DFT results

Within DFT (r2SCAN), the WZ aluminium arsenide (11-20) surface (film thickness 6.0 Å) is found to have an electron affinity of 4.4 eV. Experimentally, AlAs (F-43m) has an electron affinity of 3.5 eV (300 K).
Within DFT (r2SCAN), Pb at the Ga position in C2GaHf4Se in P-6m2 (1 of 4 replaced) is found to have a density of states within about 0.4 eV of the Fermi level of 0.227 states/eV per atom.
Rb substituting for K in K2CoS2 in Ibam (1 in 12) was studied in hybrid DFT (HSE06) (remark: not the ground state), where its lattice constant a equals 6.800 Å, its lattice constant b equals 12.68 Å, its lattice constant c equals 6.197 Å, its mean distance from the doped site to its 10 nearest neighbours equals 3.476 Å and its change in volume per atom equals 0.852 %.
The (10-10) surface of Ca3IrIn3Ge2 in P-62m (6.3 Å film) was studied in hybrid DFT (HSE06) (remark: doubtful: it includes the strain energy of another functional's geometry), where its surface energy equals 1.0 J/m2.
the Al6Fe5Ni (010) surface in Cmmm (film thickness 18.1 Å) was studied in DFT-PBEsol, where its density of states within about 0.2 eV of the Fermi level equals 0.909 states/eV per atom and its largest spin moment on one atom equals 1.906 μB.
Within hybrid DFT (HSE06), Zn substituting for Ag in Ag2CdSiS4 in Pmn21 (1 in 8) is found to have a substitution energy of 0.8 eV.
Within DFT-PBEsol, ordered Ga0.7Al0.3 in C2/m is found to have a density of states within about 0.2 eV of the Fermi level of 0.372 states/eV per atom.
the AgBiF2S (100) surface in Cmcm (film thickness 3.8 Å) was studied in hybrid DFT (HSE06), where its calculated band gap equals 4.2 eV.
La6NbO12 in R-3 was studied in OFR2, where its density of states within about 0.4 eV of the Fermi level equals 0.882 states/eV per atom.
A neutral Al-on-Ni antisite in ScHf2NiCu2Al3 in Amm2 (36-atom cell) was studied in hybrid DFT (HSE06), where its density of states within about 0.4 eV of the Fermi level equals 0.408 states/eV per atom.
Within HISS, Cu at the Fe position (4-fold site) in parahibbingite (ClFe2H3O3) (1 of 8 replaced) is found to have a calculated gap between filled and empty levels of 2.359 eV, a net spin moment of the cell of 29 μB and a largest spin moment on one atom of 3.619 μB.
iridium(IV) oxide in P42/mnm was studied in BEEF-vdW, where its density of states within about 0.4 eV of the Fermi level equals 0.515 states/eV per atom.
A neutral missing Pd atom (12-fold site) in Pd5SbSc in P4/mmm (periodic cell with 28 atoms) was studied in DFT-PBEsol, where its density of states within about 0.4 eV of the Fermi level equals 0.268 states/eV per atom.
Sb at the Ga position (site 1 of 2) in alpha′-digallium trisulfide in Cc (1 of 24 replaced) was studied in hybrid DFT (HSE06), where its calculated widest gap near the Fermi level equals 2.463 eV and its calculated gap between filled and empty levels equals 2.463 eV. In the lab, undoped Ga2S3 (Cc) shows a band gap of 3.4 eV.
Within HSEsol, BaPd6Ge4 in P-6m2 is found to have a density of states within about 0.4 eV of the Fermi level of 0.349 states/eV per atom.
Within r²SCAN+D3(BJ), a neutral B interstitial defect in CuTi3 in Pm-3n (periodic cell with 32 atoms) is found to have a density of states within about 0.4 eV of the Fermi level of 1.010 states/eV per atom.